First-principles data

When holes in SnP<sub>2</sub>S<sub>6</sub> (R3) is calculated with r²SCAN + SOC, the maximum power factor divided by relaxation time at 300 K is 19 ×10¹⁰ W/(m K² s), the maximum power factor divided by relaxation time at 600 K is 43 ×10¹⁰ W/(m K² s) and the maximum power factor divided by relaxation time at 900 K is 53 ×10¹⁰ W/(m K² s).
When InAl4Sb5 (Imm2) is calculated with r²SCAN and r²SCAN+rVV10 (remark: signs depend on the cell's orientation), the bare electronic contribution to r<sub>42</sub> is -3.06 pm/V, the bare electronic contribution to r<sub>23</sub> is -3.05 pm/V, the bare electronic contribution to r<sub>51</sub> is 2.89 pm/V, the bare electronic contribution to r<sub>13</sub> is 2.90 pm/V and the bare electronic contribution to r<sub>33</sub> is -0.07 pm/V.
We ran DFT-r2SCAN on suolunite (Ca2Si2O5(OH)2·H2O) (Fdd2) and found that its root-mean-square displacement of silicon atoms along a at 298 K is 0.074 Å, its √⟨u_b²⟩ of Si at 298 K is 0.074 Å, its rms thermal displacement of Si atoms parallel to c at 298 K is 0.074 Å, its root-mean-square displacement of oxygen atoms along a at 298 K is 0.107 Å, its √⟨u_b²⟩ of O at 298 K is 0.101 Å and its rms thermal displacement of O atoms parallel to c at 298 K is 0.095 Å.
When MnPtSnO6 (P42nm) is calculated with r²SCAN+U, the upper limit of the phonon spectrum is 790 1/cm, the DOS-weighted average phonon frequency ω<sub>av</sub> is 409 1/cm, the Θ<sub>D</sub> from the first moment of the phonon DOS is 784 K, the widest gap in the phonon density of states is 113 1/cm, the zero-point energy is 76.0 meV per atom and the specific isochoric heat capacity c<sub>v</sub> at T = 298 K is 0.345 kJ/(kg K).
When CaZnGe (P-6m2) is calculated with r²SCAN + SOC (remark: The undoped crystal's own electrons and holes change the coefficient by 10 μV/K or more up to 10²¹ per cm³ at 300 K, up to 10²¹ at 600 K and up to 10²¹ at 900 K, and the second set's often at heavier doping and lower temperature too. Those values, of which some even have their sign reversed, hang on the overlap, and on giving electrons and holes the same relaxation time. r2SCAN can close a real gap. HSE06 gives these bands no gap), the intrinsic σ/τ along the a axis at 300 K is 130 ×10¹⁸ per Ω m s, the intrinsic σ/τ along the a axis at 600 K is 130 ×10¹⁸ per Ω m s, the intrinsic σ/τ along the a axis at 900 K is 140 ×10¹⁸ per Ω m s, the relaxation-time-normalized electrical conductivity of the undoped crystal parallel to the c axis at 300 K is 34 ×10¹⁸ per Ω m s, the relaxation-time-normalized electrical conductivity of the undoped crystal parallel to the c axis at 600 K is 31 ×10¹⁸ per Ω m s and the relaxation-time-normalized electrical conductivity of the undoped crystal parallel to the c axis at 900 K is 28 ×10¹⁸ per Ω m s.
When Ti3AlC4 (Pm-3m) is calculated with DFT-r2SCAN, the average on-site IFC (Ti) is 255 N/m, the average on-site IFC (Al) is 130 N/m and the average on-site IFC (C) is 228 N/m.
We ran DFT-r2SCAN on ZnIrSbO6 (P42nm) and found that its rms thermal displacement of Zn atoms parallel to c at 298 K is 0.060 Å, its square root of the mean-square displacement (MSD) of Zn along an axis normal to c at 298 K is 0.076 Å, its rms thermal displacement of Ir atoms parallel to c at 298 K is 0.044 Å, its square root of the mean-square displacement (MSD) of Ir along an axis normal to c at 298 K is 0.049 Å, its rms thermal displacement of Sb atoms parallel to c at 298 K is 0.048 Å and its square root of the mean-square displacement (MSD) of Sb along an axis normal to c at 298 K is 0.054 Å.
When holes in chalcopyrite CuAlTe<sub>2</sub> is calculated with r²SCAN + SOC, the Seebeck coefficient α for a doping density of 1e+18/cm³ at 600 K is 570 μV/K, the Seebeck coefficient α for a doping density of 1e+19/cm³ at 600 K is 374 μV/K, the Seebeck coefficient α for a doping density of 1e+20/cm³ at 600 K is 194 μV/K and the Seebeck coefficient α for a doping density of 1e+21/cm³ at 600 K is 79 μV/K.
When the Se 3d5/2 core level of 1T-PtSe<sub>2</sub> is calculated with DFT-HSE06, the binding energy E<sub>B</sub> (E<sub>F</sub> = 0) is 54.05 eV.
When Na<sub>8</sub>Cu<sub>5</sub>O<sub>10</sub> (Cm) is calculated with DFT-r2SCAN, the root-mean-square displacement of oxygen atoms along a at 298 K is 0.138 Å, the √⟨u_b²⟩ of O at 298 K is 0.093 Å and the rms thermal displacement of O atoms parallel to c at 298 K is 0.095 Å.
We ran DFT-r2SCAN on LaOS (Cmce) (at 300 K) and found that its 50% quantile of the κ<sub>L</sub>-weighted phonon frequency distribution for a 100 nm grain size is 80 1/cm and its 90% quantile of the κ<sub>L</sub>-weighted phonon frequency distribution for a 100 nm grain size is 317 1/cm.
When Ca<sub>2</sub>Nb<sub>2</sub>O<sub>7</sub> (P2<sub>1</sub>) (at 300 K) is calculated with DFT-r2SCAN, the cubic anharmonic force as a percentage of the harmonic force at classical thermal displacements is 15, the percentage contribution of four-phonon processes to the scattering of heat-carrying phonons is 7 and the wave-like tunneling share of κ<sub>L</sub> in percent is 34.